When the (210) facet of RhSiTi (Pnma, #62) is calculated with DFT-r2SCAN, the E_surf is 2.14 J m-2.